Computed values

compound, symmetry, system, method, remark, surface energy γ [J/m²]
AgGaSi2P4, "I-4, no. 82", (102) face, r2SCAN+rVV10, may be polar, 0.99
V2CrMnSi, Cm, (10-3) surface, DFT (r2SCAN), -, 2.26